Computed values

Crystal  Symmetry  Theory  Mean atomic volume [Å3/atom]
RbNaZrO₃  No. 15  r²SCAN  16.8